We ran RPA@r2SCAN on Fe3Ru in P63/mmc (remark: doubtful: a missing or small moment may come from starting with too little spin, or none) and found that its formation enthalpy is 0.1 eV/atom.

We ran GGA-PBEsol on CoMoTi2 in P4/mmm, tetragonal and found that its ρ is 7.423 g/cm³, its nearest-neighbor distance averaged over all atoms is 2.616 Å, its lattice parameter a is 3.043 Å, its unit-cell parameter c is 6.053 Å and its mean nearest-neighbour (NN) distance of molybdenum for a coordination number of 8 is 2.662 Å.